First-principles data

formula; space group; method; remark; formation energy [eV per atom]
orthorhombic Ag6AlSb; Pmm2; vdW-DF-C09; doubtful: it includes the strain energy of another functional's geometry; 0.00